Calculated properties

r2SCAN run on intermetallic Fe6Co(110) in I4/mmm, d_slab = 9.9 Å finished: mean nearest-neighbor separation = 2.436 angstrom, height difference between the highest and lowest nuclei in the film = 8.054 angstrom, smallest interatomic separation = 2.381 angstrom
PBEsol run on Ge9Si5 in Cm, neutral Si-on-Ge antisite defect (site 8 of 9), supercell size: 42 atoms, chemical potential limit: Si-rich finished: ΔEf = 0.03 eV
r2SCAN run on SnGe5Si5C in Cm finished: ΔEf = 0.28 eV atom⁻¹
PBEsol run on MgZnTe2 (magnesium zinc telluride) in I-42d, (110) surface, d_slab = 20.0 Å finished: EA = 3.52 eV
r2SCAN run on BaPdTe (barium palladium telluride) in P-6m2 finished: theoretical widest gap in the density of states around EF = 0.208 eV, theoretical gap between the highest occupied and lowest unoccupied levels = 0.208 eV
r2SCAN run on NiPt in P3m1, (11-20) surface, 6.7 Å film finished: density of states within about 0.2 eV of the Fermi energy = 0.695 states/eV per atom, spin polarization P close to the Fermi level = -42.45 %, max. atomic spin moment ms = 1.255 Bohr magnetons
PBEsol run on La6In2CO in Fm-3m, Zn-on-In substitution, 1 out of 8 finished: density of states within about 0.4 eV of the Fermi energy = 0.644 states/eV per atom
PBEsol run on intermetallic HfPt9Zn2 in P4/mmm, Ni-on-Pt substitution (site 3 of 4), 1 out of 18 finished: substitutional energy = 0.28 eV
PBEsol run on Mg2AuGaSe4 (magnesium gold gallium selenide) in I-42m, neutral vacant Ga site, periodic cell with 32 atoms (remark: doubtful: the moment doesn't fit the electron count, so bands are partly filled on this k-mesh) finished: net spin magnetisation per cell = 1.143 Bohr magnetons, max. atomic spin moment ms = 0.108 Bohr magnetons
r2SCAN+D3(BJ)-ATM run on Mg2CdZn2O5 in C2, neutral O vacancy (next to 2 Mg and 2 Zn), 30-atom cell, from the pure elements finished: ΔEf = 5.17 eV
MACE-MPA-0 (machine-learned potential) run on Ag7Cu3 in P4/mmm (remark: without LO-TO splitting) finished: maximum zone-center phonon frequency (no LO-TO splitting) = 202 cm^-1
HSE06 run on intermetallic Pt4Pd4Bi(110) in I4/mmm, d_slab = 12.0 Å (remark: doubtful: it includes the strain energy of another functional's geometry) finished: γ_surf = 1.81 J m⁻²
r2SCAN run on intermetallic Co3Zn(110) in P4/mmm, d_slab = 8.9 Å finished: vacuum work function = 4.41 eV
r2SCAN run on intermetallic NbCo3Al2 in P4/mmm, Ga-on-Al substitution, 1 out of 8 finished: density of states within about 0.4 eV of the Fermi energy = 0.523 states/eV per atom
HSE06 run on Li2MgCdBi2 in P-4m2, Be substituting for Mg, 1 in 4 finished: theoretical widest gap in the density of states around EF = 0.309 eV, theoretical gap between the highest occupied and lowest unoccupied levels = 0.309 eV
LDA (VWN) run on intermetallic FeCo4, thin (0001)-oriented layer, approximately 8 Å thick, {111} in cubic notation, with manganese replacing the outermost cobalt finished: density of states within about 0.2 eV of the Fermi energy = 0.957 states/eV per atom, spin polarization P close to the Fermi level = -53.45 %, max. atomic spin moment ms = 3.774 Bohr magnetons